DFT results

| formula | symmetry | functional | ¹²¹Sb isomer shift [mm/s] |
|---|---|---|---|
| Cs2InSbCl6 | Fm-3m | r2SCAN, calibrated | -10.02 |